First-principles data

r2SCAN run on Mn₄SiO₇ (P6₃, hexagonal) finished: net spin moment = 0.0 μ_B/atom
r2SCAN run on VLiNBr (P-6m2, hexagonal), at 6 GPa finished: net spin moment = 0.2 μ_B/atom
r2SCAN run on Fe₂O₃ (R-3c, rhombohedral) finished: net spin moment = 1.3 μ_B/atom; vs expt.: saturation moment per atom 0.002 μB (α (hematite), in a saturating field, along perpendicular to [111], weak ferromagnetic moment of canted antiferromagnet)
PBE run on Sn₃Ni₅K₂ (I4/mmm, tetragonal) finished: net spin moment = 0.0 μ_B/atom
PBE run on Ru₃Hf₂N₅ (I4/mmm, tetragonal) finished: net spin moment = 0.2 μ_B/atom
PBEsol run on V₃Ti₃GeSi₂ (P-6, hexagonal) finished: net spin moment = 0.2 μ_B/atom
PBE+U run on Cs2VGe3O9 (P63/m) finished: net spin moment = 0.0 μ_B/atom
PBE+U run on Zr₂MnO₅ (Cmcm, orthorhombic) finished: net spin moment = 0.0 μ_B/atom
PBE run on Co₂Mn₂N (Cmmm, orthorhombic), +1.5% uniaxial strain along [100] finished: net spin moment = 1.4 μ_B/atom
PBE+U run on CrNa₂P₂O₈ (Pba2, orthorhombic) finished: net spin moment = 0.2 μ_B/atom
r2SCAN run on SnMn₃PbO₉ (Cc, monoclinic) finished: net spin moment = 0.5 μ_B/atom
PBE run on Heusler Ni₂MnGe (Fm-3m, cubic) finished: net spin moment = 1.0 μ_B/atom